Calculated properties

crystal & symmetry & case & functional & electron mobility along the field by Monte Carlo [cm²/(V s)] \\
\hline
c-Si & - & bands: hse06, direction: fastest, kelvin: 300, field: 100, length: 50 & ensemble Monte Carlo (on r2SCAN's valleys corrected by HSE06) & 1600 \\
BeGeN2 & Pmc21 & bands: hse06, direction: fastest, kelvin: 300, field: 100, length: 50 & ensemble Monte Carlo (on r2SCAN's valleys corrected by HSE06) & 1100 \\